Relaxed structures from a DFT study of Mg on In's site next to N on O's site in In2O3 (Ia-3)

They can include metastable forms and reference structures, such as a clean host or a free molecule. Learned potentials proposed many of the starting structures, and made any amorphous part.

A periodic cell (In63MgNO95, charge -1, net moment 1 μB), relaxed in DD-r2SCAN (23.2% exact exchange):
160
Lattice="-10.079 0 10.079 -10.079 0 -10.079 0 -10.079 -10.079" pbc="T T T"
In -10.456 -10.037 -17.651
O -8.887 -8.974 -16.685
O -11.65 -8.894 -16.222
In -10.113 -7.567 -15.489
In -7.569 -9.733 -15.125
O -13.565 -8.895 -13.994
O -8.981 -8.519 -13.94
O -11.18 -6.606 -13.919
O -6.233 -8.978 -13.567
In -9.739 -10.075 -12.605
In -12.602 -7.557 -12.596
In -7.569 -7.558 -12.608
In -10.427 -5.042 -12.603
O -11.269 -8.973 -11.635
O -8.898 -6.143 -11.635
O -14.014 -8.52 -11.259
O -3.943 -8.544 -11.293
O -6.17 -6.606 -11.275
O -11.182 -3.482 -11.265
O -8.527 -8.891 -11.189
O -11.64 -6.229 -11.177
In -10.08 -7.557 -10.422
In -12.601 -9.735 -10.078
In -7.556 -5.383 -10.074
In -12.598 -4.695 -10.075
In -2.538 -9.705 -10.036
In -15.12 -7.557 -9.733
In -5.03 -7.571 -9.741
In -10.085 -2.508 -9.73
N -3.526 -6.195 -9.083
O -16.676 -8.887 -8.973
O -6.605 -8.882 -8.978
O -13.56 -6.228 -8.97
O -8.526 -3.846 -8.975
O -11.644 -1.19 -8.973
O -11.186 -8.519 -8.891
O -1.142 -8.484 -8.874
O -8.979 -6.597 -8.888
O -14.013 -3.483 -8.884
O -13.931 -8.973 -8.516
O -3.839 -8.961 -8.49
O -16.303 -6.144 -8.518
O -6.25 -6.12 -8.502
O -11.27 -3.935 -8.519
O -8.901 -1.097 -8.515
In -5.359 -10.062 -7.563
In -17.642 -7.555 -7.556
In -12.599 -7.559 -7.559
In -7.555 -7.555 -7.559
In -14.776 -5.038 -7.555
In -9.736 -5.039 -7.561
In -12.596 -2.517 -7.554
In -7.559 -2.52 -7.56
Mg -2.526 -7.616 -7.471
In -4.67 -5.085 -7.511
O -8.894 -8.973 -6.6
O -1.2 -6.168 -6.612
O -11.269 -6.146 -6.604
O -16.307 -3.932 -6.596
O -6.219 -3.937 -6.588
O -13.933 -1.12 -6.59
O -16.222 -8.521 -6.231
O -6.159 -8.524 -6.223
O -14.013 -6.599 -6.226
O -3.912 -6.631 -6.211
O -8.968 -3.486 -6.23
O -11.182 -1.563 -6.233
O -11.638 -8.893 -6.15
O -18.598 -6.231 -6.144
O -8.525 -6.228 -6.142
O -13.561 -3.856 -6.141
O -3.474 -3.848 -6.13
O -6.598 -1.19 -6.143
In -10.078 -7.563 -5.387
In -15.12 -2.517 -5.379
In -5.036 -2.525 -5.381
In -2.505 -5.416 -5.067
In -7.559 -9.738 -5.04
In -12.598 -5.385 -5.037
In -17.642 -4.701 -5.043
In -7.551 -4.7 -5.041
In -12.595 -0.326 -5.05
In -15.119 -7.563 -4.695
In -5.028 -7.557 -4.705
In -10.079 -2.516 -4.706
O -13.559 -8.891 -3.947
O -8.974 -8.524 -3.851
O -11.187 -6.603 -3.869
O -16.673 -6.228 -3.938
O -6.595 -6.228 -3.931
O -11.629 -3.853 -3.939
O -1.561 -3.86 -3.934
O -16.227 -3.484 -3.85
O -14.013 -1.551 -3.854
O -8.521 -1.19 -3.934
O -6.142 -3.48 -3.844
O -3.933 -1.559 -3.849
O -6.229 -8.971 -3.48
O -13.928 -6.149 -3.477
O -3.846 -6.143 -3.467
O -18.969 -3.935 -3.48
O -8.885 -3.932 -3.487
O -11.266 -1.105 -3.485
In -9.743 -10.078 -2.516
In -12.595 -7.569 -2.516
In -7.559 -7.56 -2.516
In -15.46 -5.046 -2.51
In -10.407 -5.049 -2.532
In -5.376 -5.041 -2.517
In -17.639 -2.521 -2.519
In -12.598 -2.512 -2.531
In -7.558 -2.519 -2.518
In -2.518 -2.52 -2.515
In -14.779 0.001 -2.517
In -4.695 -0.005 -2.52
O -11.274 -8.986 -1.555
O -8.875 -6.146 -1.557
O -13.934 -3.905 -1.582
O -16.31 -1.106 -1.554
O -6.23 -1.105 -1.558
O -3.849 -3.932 -1.55
O -6.14 -6.596 -1.185
O -11.596 -6.234 -1.151
O -11.18 -3.477 -1.199
O -19.054 -1.559 -1.189
O -8.973 -1.555 -1.19
O -8.525 -8.889 -1.102
O -16.677 -3.851 -1.105
O -6.593 -3.848 -1.102
O -13.561 -1.185 -1.104
O -3.476 -1.19 -1.096
In -10.096 -7.567 -0.317
In -15.119 -2.522 -0.336
In -5.034 -2.512 -0.337
In -7.561 -5.379 0.003
In -12.582 -4.686 -0.033
In -17.647 -0.339 0.006
In -7.557 -0.337 0
In -10.075 -2.518 0.343
O -8.521 -3.852 1.111
O -11.64 -1.182 1.106
O -8.963 -6.592 1.187
O -14.036 -3.476 1.206
O -16.233 -1.551 1.189
O -6.145 -1.552 1.19
O -11.257 -3.904 1.551
O -8.89 -1.102 1.556
In -9.768 -5.056 2.525
In -12.606 -2.528 2.516
In -7.56 -2.52 2.52
In -15.464 0 2.522
In -10.424 -0.002 2.518
O -13.932 -1.105 3.482
O -11.188 -1.559 3.848
O -8.976 -3.483 3.85
O -6.596 -1.186 3.929
In -12.599 -0.345 5.037
In -10.084 -2.528 5.38
O -8.524 -1.19 6.146
O -11.268 -1.11 6.592

A periodic cell (In63MgNO95, charge +2, net moment 2 μB), relaxed in r2SCAN:
160
Lattice="-10.1569 0 10.1569 -10.1569 0 -10.1569 0 -10.1569 -10.1569" pbc="T T T"
In -10.442 -10.07 -17.705
O -8.917 -9.021 -16.783
O -11.707 -8.945 -16.316
In -10.14 -7.587 -15.558
In -7.613 -9.803 -15.23
O -13.672 -8.948 -14.123
O -9.044 -8.582 -14.033
O -11.282 -6.657 -14.032
O -6.308 -9.024 -13.676
In -14.894 -10.153 -12.695
In -4.781 -10.078 -12.748
In -12.696 -7.628 -12.688
In -7.626 -7.605 -12.694
In -10.472 -5.122 -12.722
O -11.346 -9.057 -11.729
O -8.95 -6.202 -11.713
O -3.968 -8.679 -11.365
O -14.115 -8.592 -11.351
O -6.17 -6.668 -11.357
O -11.267 -3.551 -11.387
O -8.569 -8.969 -11.275
O -11.721 -6.281 -11.268
In -10.151 -7.635 -10.494
In -12.696 -9.825 -10.156
In -7.583 -5.455 -10.155
In -12.697 -4.756 -10.157
Mg -2.53 -9.34 -10.145
In -10.028 -2.676 -9.916
In -15.241 -7.634 -9.818
In -5.076 -7.633 -9.808
O -16.824 -8.968 -9.034
O -6.641 -8.968 -9.036
O -11.278 -8.592 -8.961
O -9.042 -6.648 -8.957
O -13.669 -6.279 -9.04
O -3.497 -6.278 -9.045
O -8.549 -3.916 -9.025
O -1.099 -8.677 -8.933
O -14.119 -3.548 -8.921
O -14.047 -9.056 -8.584
O -3.855 -9.016 -8.598
O -16.439 -6.202 -8.598
O -6.267 -6.206 -8.58
O -11.34 -3.836 -8.618
O -9.143 -1.153 -8.648
In -10.499 -10.153 -7.617
In -5.395 -10.136 -7.624
In -17.761 -7.602 -7.614
In -12.696 -7.628 -7.624
In -7.614 -7.62 -7.611
In -2.547 -7.619 -7.595
In -14.919 -5.122 -7.588
In -9.81 -5.082 -7.615
In -4.739 -5.071 -7.616
In -7.634 -2.535 -7.602
In -12.742 -2.648 -7.514
O -8.957 -9.037 -6.651
O -11.367 -6.162 -6.676
O -1.196 -6.203 -6.65
O -14.019 -1.137 -6.679
O -16.44 -3.963 -6.647
O -6.285 -3.955 -6.638
O -11.284 -1.548 -6.41
O -16.343 -8.582 -6.275
O -6.186 -8.585 -6.275
O -14.109 -6.659 -6.276
O -3.969 -6.64 -6.267
O -9.06 -3.495 -6.286
O -11.721 -8.945 -6.189
O -18.741 -6.267 -6.196
O -8.59 -6.266 -6.195
O -3.516 -3.868 -6.173
O -6.664 -1.195 -6.194
O -13.705 -3.915 -6.139
In -10.15 -7.61 -5.43
In -15.264 -2.528 -5.411
In -5.08 -2.534 -5.403
In -7.618 -9.806 -5.079
In -12.69 -5.442 -5.059
In -2.547 -5.44 -5.092
In -17.774 -4.733 -5.077
In -7.618 -4.735 -5.078
In -12.713 -0.326 -5.088
In -10.156 -2.533 -4.751
In -15.247 -7.592 -4.747
In -5.085 -7.613 -4.728
O -13.679 -8.949 -3.986
O -16.806 -6.269 -3.957
O -6.648 -6.27 -3.962
O -11.72 -3.868 -3.983
O -1.535 -3.913 -4.009
O -8.573 -1.195 -3.962
O -9.05 -8.584 -3.882
O -11.266 -6.641 -3.888
O -16.347 -3.51 -3.876
O -6.178 -3.499 -3.87
O -14.116 -1.557 -3.898
O -3.957 -1.551 -3.752
O -11.34 -1.113 -3.572
O -6.279 -9.039 -3.506
O -14.037 -6.206 -3.499
O -3.872 -6.173 -3.486
O -19.11 -3.962 -3.508
O -8.952 -3.956 -3.518
In -12.684 -7.622 -2.553
In -2.503 -2.646 -2.633
In -17.755 -2.532 -2.559
In -12.697 -2.536 -2.552
In -7.602 -2.536 -2.553
In -9.842 -10.135 -2.535
In -7.623 -7.621 -2.546
In -15.571 -5.077 -2.531
In -10.496 -5.071 -2.538
In -5.429 -5.091 -2.542
In -9.807 -0.001 -2.545
O -8.968 -6.205 -1.574
O -14.034 -3.956 -1.568
O -16.43 -1.115 -1.564
O -11.376 -9.017 -1.548
O -3.899 -3.885 -1.546
O -6.108 -1.155 -1.517
O -6.197 -6.652 -1.197
O -11.261 -3.493 -1.209
O -19.186 -1.577 -1.225
O -8.98 -1.569 -1.2
O -8.594 -8.967 -1.121
O -11.735 -6.279 -1.107
O -16.811 -3.887 -1.113
O -6.684 -3.914 -1.128
O -13.664 -1.201 -1.126
N -3.016 -1.379 -0.53
In -10.154 -7.632 -0.343
In -5.194 -2.671 -0.252
In -15.245 -2.538 -0.34
In -7.65 -5.452 0
In -12.696 -4.723 0.001
In -17.787 -0.336 -0.013
In -7.604 -0.34 0.013
In -10.149 -2.538 0.342
O -2.164 -1.271 0.393
O -8.583 -3.887 1.115
O -11.729 -1.201 1.126
O -9.061 -6.667 1.205
O -14.133 -3.492 1.211
O -16.419 -1.568 1.201
O -6.205 -1.58 1.222
O -11.359 -3.955 1.57
O -8.962 -1.115 1.566
In -9.821 -5.075 2.534
In -15.586 0 2.548
In -12.696 -2.536 2.553
In -7.636 -2.533 2.558
O -14.053 -1.113 3.571
O -9.045 -3.509 3.879
O -11.278 -1.556 3.898
O -6.637 -1.185 3.961
In -12.681 -0.327 5.09
In -10.132 -2.529 5.413
O -8.597 -1.185 6.196
O -11.371 -1.137 6.676

A periodic cell (In63MgNO95, charge +1, net moment 1 μB), relaxed in r2SCAN:
160
Lattice="-10.1569 0 10.1569 -10.1569 0 -10.1569 0 -10.1569 -10.1569" pbc="T T T"
In -10.451 -10.072 -17.704
O -8.921 -9.019 -16.781
O -11.71 -8.94 -16.313
In -10.144 -7.584 -15.558
In -7.612 -9.805 -15.228
O -13.671 -8.956 -14.124
O -9.044 -8.581 -14.032
O -11.281 -6.648 -14.034
O -6.301 -9.02 -13.679
In -4.773 -10.089 -12.745
In -12.697 -7.633 -12.692
In -7.622 -7.609 -12.691
In -10.477 -5.118 -12.717
O -11.35 -9.07 -11.734
O -8.946 -6.207 -11.717
O -3.951 -8.707 -11.353
O -14.119 -8.599 -11.352
O -6.166 -6.669 -11.355
O -11.219 -3.61 -11.368
O -8.574 -8.972 -11.276
O -11.722 -6.313 -11.267
In -10.151 -7.639 -10.497
In -12.697 -9.826 -10.158
In -7.596 -5.442 -10.152
In -12.698 -4.776 -10.158
Mg -2.529 -9.504 -10.141
In -10.107 -2.619 -9.895
In -15.241 -7.637 -9.815
In -5.064 -7.644 -9.813
O -16.824 -8.973 -9.034
O -6.649 -8.96 -9.04
O -11.274 -8.6 -8.962
O -9.046 -6.646 -8.958
O -13.664 -6.31 -9.039
O -3.501 -6.275 -9.045
O -8.574 -3.895 -9.036
O -1.116 -8.699 -8.941
O -14.145 -3.606 -8.911
O -14.046 -9.068 -8.583
O -3.861 -9.022 -8.593
O -16.44 -6.207 -8.592
O -6.268 -6.202 -8.585
O -11.355 -3.87 -8.602
O -9.129 -1.139 -8.635
In -5.407 -10.135 -7.627
In -17.765 -7.603 -7.615
In -12.694 -7.635 -7.621
In -7.616 -7.613 -7.613
In -2.549 -7.624 -7.606
In -14.914 -5.124 -7.585
In -9.819 -5.073 -7.621
In -4.74 -5.074 -7.614
In -12.769 -2.592 -7.602
In -7.638 -2.541 -7.61
O -8.958 -9.035 -6.65
O -11.362 -6.176 -6.669
O -14.036 -1.124 -6.669
O -1.201 -6.198 -6.649
O -16.442 -3.968 -6.641
O -6.283 -3.953 -6.637
O -11.293 -1.548 -6.418
O -16.343 -8.581 -6.275
O -6.191 -8.579 -6.273
O -14.107 -6.657 -6.271
O -3.963 -6.636 -6.267
O -9.058 -3.494 -6.282
O -11.722 -8.952 -6.19
O -18.743 -6.267 -6.194
O -8.59 -6.26 -6.197
O -13.686 -3.893 -6.156
O -3.517 -3.868 -6.178
O -6.666 -1.197 -6.196
In -10.151 -7.608 -5.428
In -15.254 -2.536 -5.415
In -5.074 -2.531 -5.392
In -7.616 -9.806 -5.077
In -12.69 -5.43 -5.066
In -2.546 -5.416 -5.074
In -17.775 -4.729 -5.075
In -7.615 -4.731 -5.073
In -12.714 -0.334 -5.096
In -10.159 -2.532 -4.757
In -15.242 -7.593 -4.742
In -5.082 -7.608 -4.728
O -13.675 -8.944 -3.985
O -16.805 -6.268 -3.958
O -6.643 -6.262 -3.954
O -11.716 -3.87 -3.978
O -1.557 -3.878 -3.969
O -8.573 -1.198 -3.961
O -9.04 -8.575 -3.883
O -11.269 -6.642 -3.885
O -16.344 -3.509 -3.872
O -6.179 -3.499 -3.869
O -14.115 -1.562 -3.894
O -3.952 -1.547 -3.761
O -11.342 -1.116 -3.576
O -6.276 -9.034 -3.504
O -14.032 -6.205 -3.494
O -3.875 -6.189 -3.493
O -19.109 -3.966 -3.513
O -8.951 -3.952 -3.513
In -17.765 -2.535 -2.553
In -12.696 -2.537 -2.553
In -9.83 -10.128 -2.537
In -12.683 -7.634 -2.537
In -7.618 -7.61 -2.54
In -15.572 -5.079 -2.532
In -10.493 -5.075 -2.537
In -5.411 -5.075 -2.525
In -2.463 -2.553 -2.521
In -7.592 -2.539 -2.535
In -14.895 0 -2.541
In -9.805 -0.007 -2.547
O -8.963 -6.197 -1.565
O -14.035 -3.956 -1.569
O -3.866 -3.94 -1.552
O -16.432 -1.117 -1.564
O -11.367 -9.025 -1.545
O -6.152 -1.125 -1.538
O -6.193 -6.647 -1.192
O -11.265 -3.494 -1.208
O -19.194 -1.571 -1.219
O -8.995 -1.572 -1.199
O -8.585 -8.959 -1.118
O -11.732 -6.277 -1.107
O -16.809 -3.889 -1.114
O -6.641 -3.88 -1.103
O -13.665 -1.205 -1.126
N -3.073 -1.504 -0.581
In -10.164 -7.639 -0.336
In -5.088 -2.581 -0.26
In -15.246 -2.539 -0.342
In -7.63 -5.43 -0.001
In -12.698 -4.725 0
In -17.794 -0.341 -0.012
In -7.603 -0.346 0.01
In -10.153 -2.538 0.343
O -2.146 -1.392 0.436
O -8.59 -3.888 1.117
O -11.732 -1.204 1.121
O -9.062 -6.666 1.204
O -14.135 -3.493 1.208
O -16.416 -1.571 1.198
O -6.211 -1.574 1.224
O -11.362 -3.958 1.568
O -8.965 -1.117 1.566
In -9.822 -5.076 2.535
In -12.7 -2.536 2.549
In -15.59 -0.005 2.548
In -10.499 -0.001 2.541
In -7.629 -2.535 2.553
O -14.054 -1.115 3.564
O -9.049 -3.506 3.878
O -11.28 -1.564 3.885
O -6.64 -1.188 3.965
In -12.684 -0.335 5.092
In -10.145 -2.531 5.418
O -8.586 -1.188 6.197
O -11.341 -1.106 6.64

A periodic cell (In63MgNO95, charge -1, net moment 1 μB), relaxed in r2SCAN:
160
Lattice="-10.1569 0 10.1569 -10.1569 0 -10.1569 0 -10.1569 -10.1569" pbc="T T T"
In -10.539 -10.111 -17.789
O -8.959 -9.041 -16.815
O -11.749 -8.957 -16.358
In -10.194 -7.626 -15.611
In -7.628 -9.808 -15.242
O -13.668 -8.964 -14.1
O -9.05 -8.584 -14.05
O -11.269 -6.659 -14.027
O -6.28 -9.045 -13.67
In -9.814 -10.153 -12.702
In -12.7 -7.615 -12.692
In -7.627 -7.616 -12.706
In -10.509 -5.081 -12.7
O -11.356 -9.041 -11.725
O -8.969 -6.193 -11.727
O -3.971 -8.607 -11.38
O -6.219 -6.657 -11.36
O -11.27 -3.507 -11.35
O -8.592 -8.961 -11.278
O -14.121 -8.586 -11.344
O -11.731 -6.275 -11.264
In -10.158 -7.616 -10.503
In -12.699 -9.81 -10.156
In -7.614 -5.424 -10.154
In -12.695 -4.73 -10.153
In -2.559 -9.779 -10.114
In -15.237 -7.616 -9.807
In -5.06 -7.62 -9.814
In -10.163 -2.527 -9.805
N -3.533 -6.256 -9.132
O -16.806 -8.958 -9.04
O -6.653 -8.948 -9.048
O -11.274 -8.584 -8.961
O -9.043 -6.649 -8.959
O -13.664 -6.274 -9.038
O -8.59 -3.877 -9.042
O -14.12 -3.508 -8.954
O -11.735 -1.197 -9.041
O -1.156 -8.543 -8.944
O -14.04 -9.04 -8.58
O -3.865 -9.025 -8.552
O -16.428 -6.193 -8.582
O -6.294 -6.167 -8.567
O -11.354 -3.963 -8.584
O -8.971 -1.106 -8.58
In -5.399 -10.138 -7.624
In -17.779 -7.613 -7.614
In -12.697 -7.617 -7.618
In -7.612 -7.615 -7.618
In -14.889 -5.077 -7.614
In -9.81 -5.078 -7.62
In -4.707 -5.125 -7.566
In -12.693 -2.536 -7.612
In -7.618 -2.539 -7.618
Mg -2.548 -7.659 -7.542
O -8.964 -9.041 -6.653
O -11.354 -6.195 -6.657
O -1.211 -6.219 -6.666
O -16.431 -3.96 -6.649
O -6.266 -3.966 -6.639
O -14.041 -1.129 -6.643
O -16.35 -8.586 -6.277
O -6.207 -8.588 -6.271
O -14.12 -6.651 -6.274
O -3.939 -6.685 -6.259
O -9.036 -3.511 -6.276
O -11.269 -1.573 -6.28
O -11.729 -8.963 -6.199
O -18.742 -6.278 -6.192
O -8.588 -6.275 -6.193
O -13.664 -3.887 -6.19
O -3.5 -3.879 -6.177
O -6.65 -1.198 -6.193
In -10.155 -7.622 -5.43
In -15.236 -2.535 -5.422
In -5.076 -2.544 -5.423
In -7.616 -9.813 -5.08
In -2.524 -5.458 -5.105
In -12.696 -5.427 -5.077
In -17.779 -4.736 -5.082
In -7.611 -4.735 -5.079
In -12.69 -0.325 -5.09
In -15.236 -7.621 -4.731
In -5.067 -7.614 -4.74
In -10.157 -2.535 -4.741
O -13.664 -8.962 -3.977
O -16.803 -6.275 -3.967
O -6.648 -6.275 -3.959
O -11.721 -3.884 -3.967
O -1.575 -3.891 -3.963
O -8.586 -1.198 -3.963
O -9.041 -8.589 -3.883
O -11.274 -6.656 -3.901
O -16.353 -3.51 -3.882
O -6.192 -3.506 -3.874
O -14.118 -1.563 -3.885
O -3.962 -1.572 -3.88
O -6.275 -9.039 -3.506
O -14.037 -6.199 -3.504
O -3.877 -6.191 -3.492
O -19.117 -3.964 -3.506
O -8.957 -3.961 -3.512
O -11.353 -1.115 -3.51
In -10.489 -5.089 -2.551
In -12.691 -7.63 -2.539
In -7.617 -7.619 -2.535
In -15.58 -5.086 -2.531
In -5.419 -5.08 -2.536
In -17.775 -2.54 -2.54
In -12.696 -2.533 -2.549
In -7.617 -2.539 -2.537
In -2.538 -2.539 -2.534
In -14.892 0 -2.537
In -4.731 -0.004 -2.539
O -11.36 -9.057 -1.568
O -8.947 -6.196 -1.57
O -3.881 -3.96 -1.563
O -14.044 -3.936 -1.593
O -16.434 -1.116 -1.567
O -6.278 -1.114 -1.572
O -6.19 -6.648 -1.193
O -11.689 -6.286 -1.163
O -11.271 -3.508 -1.205
O -19.199 -1.572 -1.197
O -9.042 -1.569 -1.197
O -8.589 -8.96 -1.113
O -16.808 -3.882 -1.116
O -6.646 -3.879 -1.112
O -13.665 -1.195 -1.112
O -3.503 -1.197 -1.106
In -10.174 -7.628 -0.321
In -15.237 -2.544 -0.34
In -5.073 -2.531 -0.341
In -7.62 -5.422 0.003
In -12.684 -4.734 -0.03
In -17.783 -0.343 0.006
In -7.615 -0.339 0.001
In -10.155 -2.539 0.347
O -8.587 -3.883 1.123
O -11.733 -1.191 1.117
O -9.031 -6.645 1.195
O -14.148 -3.512 1.217
O -16.358 -1.566 1.197
O -6.195 -1.564 1.197
O -11.344 -3.933 1.565
O -8.961 -1.112 1.568
In -9.844 -5.095 2.546
In -12.703 -2.55 2.537
In -7.618 -2.539 2.539
In -15.584 0 2.542
In -10.505 -0.003 2.537
O -14.041 -1.117 3.507
O -9.043 -3.508 3.881
O -11.276 -1.573 3.879
O -6.647 -1.193 3.956
In -12.697 -0.35 5.075
In -10.162 -2.547 5.422
O -8.588 -1.198 6.194
O -11.354 -1.121 6.644
In -9.817 0 7.621
